| Formula | Symmetry | Case | Method | Remark | Result |
|---|---|---|---|---|---|
| RaSr2Se3 | P-3m1, trigonal | - | vdW-DF2 | - | single-crystal elastic constant C13 24.65 GPa; single-crystal elastic constant C33 62.02 GPa; single-crystal elastic constant C44 29.05 GPa; Hill-averaged Poisson ratio 0.238; longitudinal wave velocity of the polycrystalline aggregate 3.707 km/s; polycrystalline shear wave velocity 2.174 km/s |
| CsSiSe3 | P-1, triclinic | - | HISS+SOC | - | theoretical energy band gap 2.9 eV |
| TaFeCoSi | F-43m, cubic | - | DFT (PBEsol) | - | atomic volume 12 Å^3/atom |
| Ti3Ta6Mo2W | Immm, orthorhombic | - | r²SCAN+SOC | doubtful: it includes the strain energy of another functional's geometry | formation energy referenced to the Immm phases of TiTa2Mo and TiTa2W 0.641 meV atom⁻¹ |
| InAl2B2N5 | Imm2, orthorhombic | ε_[001] = -1.5%, uniaxial | MACE-MPA-0+D3(BJ) (machine-learned potential) | - | lowest optical phonon frequency at Γ (imaginary shown as negative) 121.9 1/cm |
| AgAuAl2S4 | I-4, tetragonal | - | r2SCAN meta-GGA | - | electron band mass 0.22 m₀ |
| Be4SO3 | Cm, monoclinic | - | DFT (PBEsol) | - | polycrystalline shear wave velocity 5.967 km/s; elastic Debye temperature θD 960.5 K |
| ScBSe3 | R-3c, rhombohedral | - | DFT (PBEsol) | - | lowest optical phonon frequency at Γ (imaginary shown as negative) 38.61 1/cm; mean electronic dielectric constant ε∞ 9.584; average lattice thermal conductivity at 300 K 2.474 W/m·K; basal-plane (⊥ c) lattice thermal conductivity at T = 300 K 2.356 W/m·K; lattice thermal conductivity κL along c at 300 K 2.711 W/m·K; lattice thermal conductivity (κxx + κyy + κzz)/3 at 300 K with one isotope per element 2.512 W/m·K |
| RbLaSSe | R3m, rhombohedral | - | DFT (PBEsol) | - | elastic Debye temperature θD 230.3 K |
| Zr2Ti3VO2 | Imm2, orthorhombic | - | DFT (PBEsol) | - | atomic volume 14 Å^3/atom |
| MgAg2SbS4 | I-42m | - | vdW-DF3-opt1 | - | theoretical energy band gap 0.0 eV |
| WH | P63/mmc | -3% biaxial strain in the (0001) plane | HSE06 hybrid DFT | without LO-TO splitting | top zone-centre optical mode 1122 1/cm |